* Dy<sub>2</sub>Cd<sub>3</sub> (Cmcm, orthorhombic): r²SCAN crystallographic density D<sub>x</sub> 8.79 g/cm3, formation energy ΔE<sub>cp</sub> relative to the most competing phases 34 meV atom⁻¹, density of states at the Fermi level 0.70 per eV per atom
* fcc hafnium metal: r²SCAN crystallographic density D<sub>x</sub> 13.21 g/cm3, atomization energy per atom 6.28 eV atom⁻¹, density of states at the Fermi level 1.344 per eV per atom [measured: Hf (P63/mmc): cohesive energy 619.4 kJ/mol; Hf (α, hexagonal, P63/mmc): density 13.31 g/cm³ (293 K)]